First-principles data

1. LaCoAl₂ in Cmmm, No. 65, biaxial ε∥ = +2%, (001) plane: PBE density of states N(E) averaged over approximately EF ± 0.2 eV 0.934 states/eV per atom, total energy per atom referenced to zero strain 4.365 meV/atom, mean biaxial stress (tension positive) 1.282 GPa